Computed values

Within MACE-MPA-0 (machine-learned potential), Ta8SeS3 in I4mm (remark: doubtful: it includes the strain energy of another functional's geometry) is found to have a formation energy referenced to the P4/nmm phases of Ta2Se and Ta2S of 10.21 meV atom⁻¹.